r2SCAN run on zirconium iron silicide (ZrFe2Si2) (I4/mmm, no. 139), (001) surface plane (remark: on the Zr side of (001), next to Zr) finished: Ea(H2* dissociation, r2SCAN) = 0.37 eV, DFT-r2SCAN reaction barrier for H2 dissociation starting from the free molecule and clean surface = 0.049 eV, E_ads(dissociated H2, adjacent fragments, r2SCAN) = -0.69 eV, transition-state (TS) energy for H2 splitting at the r2SCAN level = 0.05 eV
r2SCAN run on scandium titanium nitride (Sc4TiN4) (I4/m, no. 87), (001) surface plane (remark: on (001), next to Sc) finished: Ea(H2* dissociation, r2SCAN) = 0.16 eV, DFT-r2SCAN reaction barrier for H2 dissociation starting from the free molecule and clean surface = 0.075 eV, transition-state (TS) energy for H2 splitting at the r2SCAN level = 0.07 eV
r2SCAN run on chalcopyrite LiInSe2 (110) (remark: on (110), nearest to In and Se) finished: Ea(H2* dissociation, r2SCAN) = 1.18 eV, E_ads(dissociated H2, adjacent fragments, r2SCAN) = 0.04 eV
r2SCAN run on Hf4C3N (R-3m), (01-18) surface (remark: on (01−18), next to C and Hf) finished: Ea(H2* dissociation, r2SCAN) = 0.49 eV, DFT-r2SCAN reaction barrier for H2 dissociation starting from the free molecule and clean surface = 0.32 eV, E_ads(dissociated H2, adjacent fragments, r2SCAN) = -0.10 eV, transition-state (TS) energy for H2 splitting at the r2SCAN level = 0.32 eV